Simulation summary

Sc₂In₄O₉ (space group No. 165), (011̄2) facet; the study of adsorption in HSE06 (starting from r²SCAN's structures); E_ads(F) from HSE06 1.15 eV
pyrochlore La2Hf2O7 (space group Fd-3m), (110) surface; the study of adsorption in HSE06 (starting from r²SCAN's structures); E_ads(F) from HSE06 -1.689 eV
SrZnO₂ (strontium zinc oxide) (space group No. 62), (001) facet; the study of adsorption in HSE06 (starting from r²SCAN's structures); E_ads(F) from HSE06 0.321 eV
Ba₄Hf₃O₁₀ (space group No. 139), (001) facet; the study of adsorption in HSE06 (starting from r²SCAN's structures); E_ads(F) from HSE06 0.96 eV
corundum-type gallium oxide, (0001) facet, slab: large; the study of adsorption in HSE06 (starting from r²SCAN's structures); E_ads(F) from HSE06 1.64 eV
Sr3Hf2O7 (space group Ccce), (100) surface; the study of adsorption in HSE06 (starting from r²SCAN's structures); E_ads(F) from HSE06 0.302 eV